Au3InGaSn (space group P21/m, No. 11)
functional: r²SCAN
electrons per atom (filled shells, Au 5d): 9.6
band centre from the Fermi level (filled shells, Au 5d): -5.16 eV
electrons per atom (filled shells, In 5s): 1.4
band centre from the Fermi level (filled shells, In 5s): -5.27 eV
electrons per atom (filled shells, In 5p): 2.0
band centre from the Fermi level (filled shells, In 5p): -3.81 eV

C4H9Cl3Sn (space group P21/m)
functional: HSE06
calculated band gap: 4.50 eV

BaIrIn (space group C2/m, No. 12)
functional: r²SCAN
energy of formation: -0.43 eV per atom

Rb2TaSBr5 (space group I4mm)
functional: r2SCAN+rVV10
bulk over shear modulus: 1.91
longitudinal sound speed: 2.54 km/s
transverse sound speed: 1.41 km/s
mean sound speed: 1.57 km/s
Debye temperature: 149 K
minimum lattice thermal conductivity: 0.30 W/(m K)

SrRh2Ir3 (space group P6/mmm, No. 191)
functional: r²SCAN
shear modulus: 85.8 GPa
Young's modulus: 225 GPa
Poisson ratio: 0.31
density: 13.7 g/cm³
hydrostatic bulk modulus: 199 GPa
universal anisotropy index: 0.10

La3Fe2Pd2Ge4 (space group Immm, No. 71)
functional: r²SCAN
volume: 20.9 Å³ per atom

ScNiB4 (space group Pbam, No. 55)
functional: r²SCAN
mean interband ε2 from 800 to 2500 nm: 30

Rb3Np3TiS8 (space group R-3m, No. 166)
functional: r2SCAN+rVV10
mean Bader basin volume (Rb): 27.7 Å³
mean Bader basin volume (Np): 20.8 Å³
mean Bader basin volume (Ti): 9.9 Å³
mean Bader basin volume (S): 31.6 Å³